Simulation summary

Calculations on Cl occupying the oxygen site in underdense a-InGaZnO4 (ρ = 4.75 g cm⁻³) (averaged over sites, E_F = CBM, ½Cl2 and ½O2 references) with DD-PBE0 (remark: a learned potential made the glass; not checked against measurements) yield a formation energy at charge +1 of 2.19 eV.